DFT results

diffusion of the Co vacancy along the coincidence interface of B20 CoSi(001) with two sheets of graphene, matched at 4:15 surface cells, rotated by 15°, graphene strained by 0.8% and -3% by rev-vdW-DF2 (remark: the same calculation in r2SCAN missed its lab check; an idealized interface; not relaxed in its magnetic state; the saddle's electronic state is unsure; the interface was relaxed in a higher electronic state) -> lowest-direction migration energy relative to bulk -1.31 eV, migration barrier in the easiest direction minus the bulk's, plus the segregation energy -1.85 eV